a-In-Ga-O (cation ratio In:Ga = 1:2), O atom (bonded to 1 In and 2 Ga; 2.96 Å from the defect) at an O vacancy holding two H (charge +2; as one H on metal and a hydroxyl; the missing O was bonded to 2 In and 1 Ga; nearest metals Ga at 1.9 Å, In at 2.3 Å, In at 2.4 Å, In at 3.4 Å and Ga at 3.5 Å); r2SCAN (remark: such values missed their lab check; a learned potential made the glass; includes a lasting rearrangement of the glass); electric quadrupole coupling constant C_Q of the O-17 nucleus 5.65 MHz; electric field gradient asymmetry parameter 0.28
a-Ga-Zn-O (cation ratio Ga:Zn = 1:2), O atom (bonded to 1 Ga and 3 Zn at 1.97 to 2.00 Å), non-defective cell, melt-quench realization 6; LAK on r²SCAN geometries (remark: such values missed their lab check; a learned potential made the glass); electric quadrupole coupling constant C_Q of the O-17 nucleus -1.87 MHz